{"compound": "Ta₂TiNb₃W₈Cr₂", "space_group": "Pm, No. 6", "method": "HSE06 hybrid DFT", "near-Fermi-level density of states (DOS, window half-width ≈ 0.4 eV) [states/eV per atom]": 0.615}
{"compound": "Ca₃Ag₂Zn₇", "space_group": "R-3m, No. 166", "method": "DFT-LDA", "near-Fermi-level density of states (DOS, window half-width ≈ 0.4 eV) [states/eV per atom]": 0.469}
{"compound": "Hf2WTiC4", "space_group": "R3m", "system": "O substituting for C (next to 3 Hf and 3 W), 1 in 16", "method": "r2SCAN meta-GGA", "near-Fermi-level density of states (DOS, window half-width ≈ 0.4 eV) [states/eV per atom]": 0.197}
{"compound": "SrIr₅Zn₇", "space_group": "C2, No. 5", "system": "Cd_Zn (next to 5 Ir, 1 Sr and 4 Zn), 1 out of 14", "method": "r2SCAN meta-GGA", "near-Fermi-level density of states (DOS, window half-width ≈ 0.4 eV) [states/eV per atom]": 0.535}
{"compound": "MoPt2Si3", "space_group": "Pmc21", "system": "Sn substituting for Si (next to 1 Mo, 5 Pt and 2 Si), 1 in 12", "method": "DFT (PBEsol)", "near-Fermi-level density of states (DOS, window half-width ≈ 0.4 eV) [states/eV per atom]": 0.214}
{"compound": "LaPd2Al4Si", "space_group": "P4/nmm", "method": "TM", "near-Fermi-level density of states (DOS, window half-width ≈ 0.4 eV) [states/eV per atom]": 0.358}
{"compound": "Zr3Pt2PdZn3", "space_group": "P31m", "method": "DFT (PBEsol)", "near-Fermi-level density of states (DOS, window half-width ≈ 0.4 eV) [states/eV per atom]": 0.626}
{"compound": "RuCl2Br", "space_group": "Cc", "method": "vdW-DF-cx", "near-Fermi-level density of states (DOS, window half-width ≈ 0.4 eV) [states/eV per atom]": 0.684}